Simulation summary

a-SiO2 slab with 4.1 surface OH per nm², reaction O-H* + Mn(iPr-amd)2 → O-Mn(iPr-amd)* + HiPr-amd (Mn(iPr-amd)2 = bis(N,N'-diisopropylacetamidinato)manganese), 1.45 nm² cell, gas at 10 Pa; transition-state theory on rev-vdW-DF2//r2SCAN+rVV10 (remark: this method missed its lab check on sticking probabilities; an upper limit; no saddle was found; one patch of a glass that a learned potential made; the slab has a lower form); log10 of the net rate per site in s⁻¹, ignoring competing reactions (150 °C) 4.1; log10 of the net rate per site in s⁻¹, ignoring competing reactions (250 °C) 4.1; log10 of the net rate per site in s⁻¹, ignoring competing reactions (350 °C) 4.1; log10 of the net rate per site in s⁻¹, ignoring competing reactions (450 °C) 4.0
clean (100)-oriented TiN surface, reaction [CH3O]* + Ru(tmm)(CO)3 → [CH3O]Ru(tmm)(CO)2* + CO (Ru(tmm)(CO)3 = tricarbonyl(trimethylenemethane)ruthenium) at a full inhibitor layer of trimethoxy(phenyl)silane (bound by SiPh(OMe)3 → SiC8H11O2* + CH3O*; 1.1 per nm²), 1.78 nm² cell, gas at 10 Pa; transition-state theory on r2SCAN+rVV10 (remark: not checked against measurements; from a constrained structure, not a true saddle; with estimated vibrations); log10 of the net rate per site in s⁻¹, ignoring competing reactions (150 °C) -14.6; log10 of the net rate per site in s⁻¹, ignoring competing reactions (250 °C) -12.3; log10 of the net rate per site in s⁻¹, ignoring competing reactions (350 °C) -10.7
a-HfO2 slab with 6.7 surface OH per nm², reaction O-H* + InMe3 → O-InMe2* + CH4 (InMe3 = trimethylindium) at a full inhibitor layer of (dimethylamino)trimethylsilane (bound by SiMe3(NMe2) + H* → SiC3H9* + C2H7N; 2.5 per nm²), less one molecule per cell,, 1.19 nm² cell, gas at 10 Pa; transition-state theory on rev-vdW-DF2//r2SCAN+rVV10 (remark: not checked against measurements; one patch of a glass that a learned potential made; with estimated vibrations); log10 of the net rate per site in s⁻¹, ignoring competing reactions (150 °C) -1.3; log10 of the net rate per site in s⁻¹, ignoring competing reactions (250 °C) -1.6; log10 of the net rate per site in s⁻¹, ignoring competing reactions (350 °C) -1.8
bare Ru(0001), reaction [C8H18O3P]* + Ru(tmm)(CO)3 → [C8H18O3P]Ru(tmm)(CO)2* + CO (Ru(tmm)(CO)3 = tricarbonyl(trimethylenemethane)ruthenium) at a full inhibitor layer of octylphosphonic acid (bound by OctPO3H2 → PC8H18O3* + ½ H2; 5.7 per nm²), less one molecule per cell,, 1.57 nm² cell, gas at 10 Pa; transition-state theory on rev-vdW-DF2//r2SCAN+rVV10 (remark: not checked against measurements; from a constrained structure, not a true saddle; the final products' energy is unknown; the reference layer relaxed to a lower form; with estimated vibrations); log10 of the net rate per site in s⁻¹, ignoring competing reactions (150 °C) -53.3; log10 of the net rate per site in s⁻¹, ignoring competing reactions (250 °C) -43.4; log10 of the net rate per site in s⁻¹, ignoring competing reactions (350 °C) -36.6
fluorine-functionalized amorphous Al2O3 at a coverage of 7.2 F/nm², reaction Ru(dmbd)(CO)3 → Ru(dmbd)(CO)2* + CO (Ru(dmbd)(CO)3 = tricarbonyl(2,3-dimethylbutadiene)ruthenium), 1.11 nm² cell, gas at 10 Pa; transition-state theory on ωB97M-V//r2SCAN+rVV10 (remark: r2SCAN+rVV10 missed its lab check on sticking probabilities; one patch of a glass that a learned potential made; the slab has a lower form); log10 of the net rate per site in s⁻¹, ignoring competing reactions (150 °C) -4.1; log10 of the net rate per site in s⁻¹, ignoring competing reactions (250 °C) -3.5; log10 of the net rate per site in s⁻¹, ignoring competing reactions (350 °C) -3.1; log10 of the net rate per site in s⁻¹, ignoring competing reactions (450 °C) -2.7
bare tungsten(110), reaction ZrCl4 → ZrCl3* + Cl* at a full inhibitor layer of butanethiol (bound by BuSH → C4H9S* + ½ H2; 6.1 per nm²), 1.48 nm² cell, gas at 10 Pa; transition-state theory on optB88-vdW//r2SCAN+rVV10 (remark: not checked against measurements; from a constrained structure, not a true saddle; the final products' energy is unknown; the top may be a constrained point on the way into the layer; with estimated vibrations); log10 of the net rate per site in s⁻¹, ignoring competing reactions (150 °C) -44.3; log10 of the net rate per site in s⁻¹, ignoring competing reactions (250 °C) -35.9; log10 of the net rate per site in s⁻¹, ignoring competing reactions (350 °C) -30.2
bare copper(111), reaction Ru(EtCp)(dmpd) → C14H19Ru* + H* (by C-H scission; Ru(EtCp)(dmpd) = (2,4-dimethylpentadienyl)(ethylcyclopentadienyl)ruthenium) at a full inhibitor layer of butanethiol (bound by BuSH → C4H9S* + ½ H2; 6.1 per nm²), less one molecule per cell,, 1.48 nm² cell, gas at 10 Pa; transition-state theory on rev-vdW-DF2//r2SCAN+rVV10 (remark: not checked against measurements; a product has no bond to the surface, and might desorb; an unconfirmed saddle; with estimated vibrations); log10 of the net rate per site in s⁻¹, ignoring competing reactions (150 °C) -33.3; log10 of the net rate per site in s⁻¹, ignoring competing reactions (250 °C) -27.2; log10 of the net rate per site in s⁻¹, ignoring competing reactions (350 °C) -22.9